Q: What does r²SCAN+rVV10 give for SnMo3SiN5 (space group P-31m)?
A: The mass density is 6.84 g/cm3, the energy relative to competing phases is 150 meV per atom, the cohesive energy of the solid is 5.65 eV atom⁻¹ and the D(E_F) is 0.10 per eV per atom.

Q: What does r2SCAN meta-GGA give for Lu2ZnO4 (space group Imm2)?
A: The E_form is -3.2 eV atom⁻¹.

Q: What does r²SCAN+rVV10 give for Sn2VO3(BO3) (space group P1)?
A: The E_form is -1.9 eV atom⁻¹.

Task: estimate the r2SCAN meta-GGA result for HfTi2O6 (space group C2/m).
Answer: mass density 5.96 g/cm3, energy relative to competing phases 64 meV per atom and cohesive energy of the solid 7.07 eV atom⁻¹

Q: What does r²SCAN+rVV10 give for CuHfTaTe5 (space group P21/m)?
A: The magnetic moment is 0.0 μB/atom.

Q: What does r²SCAN+U give for Y3MnO6 (space group P4/mmm)?
A: The volume is 13 Å3/atom.

Q: What does r2SCAN meta-GGA give for La4YTi4N10 (space group Cm)?
A: The E_form is -1.7 eV atom⁻¹.

Q: What does diffusion Monte Carlo on cohesion (with LDA's fixed nodes) give for silicon diphosphate (SiP2O7) (space group R-3)?
A: The DMC cohesive energy is 5.62 eV atom⁻¹.

Q: What does r2SCAN meta-GGA give for Y2CoRu3 (space group R-3m)?
A: The E_form is -0.3 eV atom⁻¹.

Task: estimate the r²SCAN+U+rVV10 result for KFe(HAsO4)(H2AsO4)2·H2O (space group Pc).
Answer: mass density 3.22 g/cm3 and energy relative to competing phases -8 meV per atom

Task: estimate the r2SCAN meta-GGA result for YSc2Ge (space group Cmcm).
Answer: calculated bandgap energy 0.0 eV

Task: estimate the r2SCAN meta-GGA result for VFe (space group Fd-3m).
Answer: E_form -0.1 eV atom⁻¹

Q: What does r2SCAN meta-GGA give for FeAlB (space group Cmcm)?
A: The mass density is 5.16 g/cm3, the energy relative to competing phases is 95 meV per atom, the cohesive energy of the solid is 5.00 eV atom⁻¹ and the D(E_F) is 0.23 per eV per atom.

Task: estimate the r²SCAN+U result for BaMnCrO6 (space group Pmc21).
Answer: mass density 4.45 g/cm3 and energy relative to competing phases 37 meV per atom

Task: estimate the r2SCAN meta-GGA result for RbCeHgO3 (space group P-1).
Answer: volume 20 Å3/atom

Task: estimate the r2SCAN meta-GGA result for ScOsO4 (space group P-421m).
Answer: calculated bandgap energy 0.4 eV

Task: estimate the r2SCAN meta-GGA result for Cr2Mn2Al (space group R-3m).
Answer: mass density 5.66 g/cm3, energy relative to competing phases 5 meV per atom, cohesive energy of the solid 3.54 eV atom⁻¹ and D(E_F) 0.26 per eV per atom

Q: What does r2SCAN meta-GGA give for La2Er2Mg2InAl (space group Fmm2) (remark: 4f moments left out)?
A: The magnetic moment is 0.0 μB/atom.

Task: estimate the r2SCAN meta-GGA result for Fe2GaCrO6 (space group Cm).
Answer: E_form -1.9 eV atom⁻¹

Q: What does PBEsol+DMFT at 600 K with a fixed double counting, paramagnetic give for Fe3Ni (space group Pm-3n) (double counting: fixed, bands: pbesol, kelvin: 600)?
A: The energy gap from paramagnetic DMFT is 0.0 eV, the DMFT long-time local moment along one axis in the paramagnetic state, maximum over sites is 1.97 μ_B and the maximum root-mean-square z component of the instantaneous local moment in DMFT is 2.46 μ_B.

Task: estimate the r2SCAN meta-GGA result for InMoO3 (space group C2/m).
Answer: volume 16 Å3/atom

Task: estimate the r²SCAN+rVV10 result for Mn2Au3Sb3 (space group R3m).
Answer: E_form -0.1 eV atom⁻¹

Task: estimate the r²SCAN+rVV10 result for Ge5Te3 (space group Cmcm).
Answer: mass density 5.45 g/cm3, energy relative to competing phases 72 meV per atom, cohesive energy of the solid 3.46 eV atom⁻¹ and D(E_F) 0.13 per eV per atom

Task: estimate the r²SCAN+U result for Al2VO4 (space group Cmcm).
Answer: E_form -3.0 eV atom⁻¹